According to r2SCAN+rVV10, SiH2(NMe2)2 adsorbed on amorphous HfO2 with 6.7 OH per nm² (coverage 0.84 per nm², intact) (remark: one small patch, and a learned potential made the glass) has a shortest N_ads–Hf_surf bond distance of 2.64 Å, a largest change in d(Si–N) from the free to the adsorbed molecule of 0.083 Å, a largest change in d(C–N) from the free to the adsorbed molecule of 0.033 Å and a largest change in d(Si–H) from the free to the adsorbed molecule of -0.016 Å.